Computed values

MoNiB2 [Pnma] was studied in PBEsol, where its Allen–Dynes logarithmic average frequency equals 26.5 meV and its λ⟨ω²⟩ equals 366 meV².

Within r²SCAN, Ca3Bi2Ge3O12 [Ia-3d] is found to have a bulk modulus of 110 GPa.

GaTa [Cmmm, orthorhombic] was studied in r²SCAN, where its net magnetic moment μ equals 0.00 μ_B/atom.

In experiments on Cu2MgSnS4 (I-42m), the band gap is 1.6 eV. Within r2SCAN+rVV10, stannite copper magnesium tin sulfide is found to have a calculated band-gap energy of 0.63 eV.

Be5Te3Se2 [I-4m2] was studied in r2SCAN with independent particles and HSE06's gap, where its spread of the absorption onset energy E_onset between polarisations equals 0.19 eV, its independent-particle electronic dielectric constant equals 6.39, its theoretical maximum solar cell efficiency for a film 500 nm thick equals 1.0 % and its α(589 nm) equals 0.00 per μm.

larnite (calcium orthosilicate) was studied in Boltzmann equation in r2SCAN, where its off-diagonal share of the lattice thermal conductivity at room temperature from r2SCAN Boltzmann transport equals 23.71 %, its max/min LTC anisotropy at room temperature (DFT-r2SCAN + BTE) equals 1.31, its r2SCAN BTE phonon thermal conductivity κph in the direction of poorest heat conduction at room temperature equals 2.56 W/mK, its average phonon broadening relative to mode frequency at room temperature from the BTE with the r2SCAN functional equals 2.71 % and its isotropic average of the lattice thermal conductivity at room temperature at the r2SCAN level equals 2.87 W/mK.

Within r²SCAN, GaZr2(001) [I4/mcm, tetragonal] is found to have a specific surface energy of 1.90 J m-2.

Sc4GeS2 [Cmcm, orthorhombic] was studied in r2SCAN+rVV10, where its spectral width of the hyperbolic region equals 0.00 eV, its chroma in the L*a*b* color space equals 2, its CIELAB lightness equals 69, its CIELAB red–green component equals -1, its color coordinate b* equals -1 and its smallest eigenvalue of the plasma frequency tensor equals 2.01 eV.